Calculated properties

Crystal	Space group	System	Functional	Remark	Result
beta-Si3N4	P6_3/m	vacant silicon site, charge -3, spin 1/2, about Cs symmetry, nucleus: N with 2 Si at 1.66 Å, 2.64 Å from the atom with the most spin	HSE	-	isotropic hyperfine parameter A_iso of ¹⁴N 41.2 MHz; ¹⁴N dipolar HFCC A_dip (A∥ = A_iso + 2A_dip) 6.71 MHz; ¹⁴N nuclear quadrupole coupling constant -1.79 MHz; EFG asymmetry parameter η 0.08; Voronoi spin population of the atom 0.137 electrons; PAW-sphere s spin population of the atom 0.015 electrons
sapphire (Al2O3)	-	carbon–nitrogen defect pair (C_O–N_O), charge +1, spin 1, about C1 symmetry, nucleus: N with 1 C at 1.37 Å and 3 Al at 1.90 to 2.05 Å, part of the defect, 1.37 Å from the atom with the most spin	r2SCAN on HSE06 geometries	the ground state is unsure; in a test radical the isotropic part was over 25% off the all-electron value	isotropic hyperfine parameter A_iso of ¹⁴N 8.57 MHz; ¹⁴N dipolar HFCC A_dip (A∥ = A_iso + 2A_dip) 5.61 MHz